Calculated properties

Q: What does derived from Berry phases for the Born charges (r²SCAN+U) give for TiMnCaSrO6 [Pma2]?
A: The max. principal BEC of Ti is 7.51 e.